Compound  Space group  Case  Method  Average outward relaxation of the first-neighbor shell around the defect [angstrom]  Maximum atomic displacement in the host lattice [angstrom]
γ-GaSe  -  V_Ga[0] (site 1 of 2), supercell size: 28 atoms  PBE+D3(BJ)  -0.360  1.222
ZrTiO4  I-4m2  neutral Zr-on-Ti antisite, under -1% of biaxial strain in the (001) plane, 30-atom cell  PBEsol  0.098  0.130
Ta3Ti2C5  C2/m  neutral Ta vacancy (site 1 of 2), 30-atom cell  PBEsol  0.055  0.079
PdNiGe  P4/nmm  neutral Ni-on-Pd antisite, 24-atom cell  PBEsol  -0.022  0.078
BaPbSn2O6  Amm2  Pb_Sn[0], supercell size: 30 atoms  PBE  0.073  0.280
γ-CuI  F-43m  V_I[0], supercell size: 32 atoms  PBE  2.389  2.389
GeSi5N8  I-4  neutral Ge-on-Si antisite (site 1 of 2), 28-atom cell  PBE  0.095  0.095
B2NAs  P-4m2  neutral As-on-N antisite, 32-atom cell  PBE  0.357  0.364
LiHg3  P63/mmc  V_Li[0], supercell size: 24 atoms  r2SCAN  -0.029  0.060
GaP  C2/m  neutral P vacancy, under -1% of biaxial strain in the (11-20) plane, 36-atom cell  PBEsol  -0.277  0.564
Si2CGe  R3m  C_Si[0] (3-fold site), supercell size: 28 atoms  r2SCAN  -0.178  0.717
Mo4Te3S5  P1  Te_S[0] (site 5 of 5), supercell size: 24 atoms  r2SCAN+D3(BJ)  0.079  0.150
SnSi5  P-3m1  V_Si[0] (site 1 of 5), supercell size: 36 atoms  PBEsol  -0.302  0.646
PdSe2  Pbca  V_Se[0], supercell size: 24 atoms  r2SCAN+rVV10  0.000  0.140
zinc-blende InSb  -  V_Sb[0], supercell size: 32 atoms  PBE  -0.094  0.708
VNbO4  I41md  neutral vanadium on the niobium site, supercell size: 36 atoms  r2SCAN  -0.015  0.149